According to DFT (r2SCAN), Na3Si17 [Fd-3m] has a real part of the relative permittivity at 633 nm of 8.4 and an ε2 at 633 nm of 1.3.
At the r²SCAN+rVV10 level, Ca5Sb3 [P6_3/mcm] shows a real part of the relative permittivity at 633 nm of 14 and an ε2 at 633 nm of 5.7.
At the DFT (r2SCAN) level, Ti4CP2N [P-3m1] shows a real part of the relative permittivity at 633 nm of 5.8 and an ε2 at 633 nm of 20.
At the DFT (r2SCAN) level, IrPdSn4 [P4/mmm] shows a real part of the relative permittivity at 633 nm of 1.7 and an ε2 at 633 nm of 22.
According to DFT (r2SCAN), Sc5TeSe5 [C2/m] has a real part of the relative permittivity at 633 nm of 2.9 and an ε2 at 633 nm of 1.8.
According to DFT (r2SCAN), BaRh2Zn3 [P6/mmm] has a real part of the relative permittivity at 633 nm of -0.87 and an ε2 at 633 nm of 14.
According to r²SCAN+rVV10, Sr2ThHfP4 [P2/m] has a real part of the relative permittivity at 633 nm of 9.6 and an ε2 at 633 nm of 12.
At the DFT (r2SCAN) level, Nb12In3Ga [Pmmm] shows a real part of the relative permittivity at 633 nm of -3.5 and an ε2 at 633 nm of 27.
At the DFT (r2SCAN) level, ZrRhIrCu [Pmmm] shows a real part of the relative permittivity at 633 nm of 16 and an ε2 at 633 nm of 36.
At the r²SCAN+rVV10 level, CaYTe2 [R-3m] shows a real part of the relative permittivity at 633 nm of 2.8 and an ε2 at 633 nm of 1.8.
At the DFT (r2SCAN) level, Ca2PdZn [P4/mmm] shows a real part of the relative permittivity at 633 nm of -10 and an ε2 at 633 nm of 8.2.
At the DFT (r2SCAN) level, Zr2Ni4GaAl [P-3m1] shows a real part of the relative permittivity at 633 nm of 7.3 and an ε2 at 633 nm of 13.
According to DFT (r2SCAN), Ti2Ni9In [P4/mmm] has a real part of the relative permittivity at 633 nm of -11 and an ε2 at 633 nm of 37.
According to DFT (r2SCAN), Co2RuInC [P4/mmm] has a real part of the relative permittivity at 633 nm of 1.1 and an ε2 at 633 nm of 22.
At the DFT (r2SCAN) level, Dy3PbC [Pm-3m] shows a real part of the relative permittivity at 633 nm of 5.3 and an ε2 at 633 nm of 20.
According to DFT (r2SCAN), ScPd15Cu4 [P4/mmm] has a real part of the relative permittivity at 633 nm of -9.8 and an ε2 at 633 nm of 20.
At the r²SCAN+rVV10 level, BaSr2Al2Sb4 [C2/m] shows a real part of the relative permittivity at 633 nm of 11 and an ε2 at 633 nm of 11.
At the DFT (r2SCAN) level, LiIrSn4 [I4/mcm] shows a real part of the relative permittivity at 633 nm of 2.3 and an ε2 at 633 nm of 29.
At the r²SCAN+rVV10 level, BiSc5Te4 [Immm] shows a real part of the relative permittivity at 633 nm of 3.3 and an ε2 at 633 nm of 5.9.
According to DFT (r2SCAN), Ba3Ga3Si2 [Cmcm] has a real part of the relative permittivity at 633 nm of 5.6 and an ε2 at 633 nm of 14.
At the DFT (r2SCAN) level, V3Cr2Fe [P4/mmm] shows a real part of the relative permittivity at 633 nm of 9.4 and an ε2 at 633 nm of 25.
At the DFT (r2SCAN) level, TiPd2Pt9 [P4/mmm] shows a real part of the relative permittivity at 633 nm of -19 and an ε2 at 633 nm of 28.
According to DFT (r2SCAN), Mn2AlC [P6_3/mmc] has a real part of the relative permittivity at 633 nm of 12 and an ε2 at 633 nm of 23.
According to DFT (r2SCAN), TaRhB3 [Cmcm] has a real part of the relative permittivity at 633 nm of 4.4 and an ε2 at 633 nm of 24.
At the DFT (r2SCAN) level, NaCdGe [Imm2] shows a real part of the relative permittivity at 633 nm of 16 and an ε2 at 633 nm of 14.
According to DFT (r2SCAN), ZrIrP [Pnma] has a real part of the relative permittivity at 633 nm of 12 and an ε2 at 633 nm of 28.
At the DFT (r2SCAN) level, Ba3Pd4Sn2 [C2/m] shows a real part of the relative permittivity at 633 nm of 0.57 and an ε2 at 633 nm of 12.
According to DFT (r2SCAN), La5ScAg4 [P4/mmm] has a real part of the relative permittivity at 633 nm of -3.3 and an ε2 at 633 nm of 13.
According to DFT (r2SCAN), Pd5Sb [C2/m] has a real part of the relative permittivity at 633 nm of -9.8 and an ε2 at 633 nm of 20.
At the DFT (r2SCAN) level, Mg2Ti2Pt3 [R3m] shows a real part of the relative permittivity at 633 nm of -5.9 and an ε2 at 633 nm of 20.
At the DFT (r2SCAN) level, TiFeCo2 [P4/mmm] shows a real part of the relative permittivity at 633 nm of 12 and an ε2 at 633 nm of 29.
At the DFT (r2SCAN) level, Sc5Mg2Rh2Ga [P4/mbm] shows a real part of the relative permittivity at 633 nm of -2.5 and an ε2 at 633 nm of 15.